compound	symmetry	system	functional	remark	result
MgAl2O4 (amorphous)	-	one Ar atom, most favorable site in one cell, center to nearest glass atom 2.61 Å before insertion, shortest contact after insertion 2.78 Å for Ar–O, no thermal motion	r2SCAN+rVV10	a learned potential made the glass	net atomic charge on Ar (Bader) -0.04 e; maximum host-atom displacement 0.19 Å; ΔE_strain of the amorphous host 0.13 eV
cubic Ta	Im-3m, #229	interstitial Ar, lowest-energy site, Ar coordinated by 6 Ta	r²SCAN	-	q_Bader(Ar) -0.71 e; V_Bader(Ar) 13.4 Å^3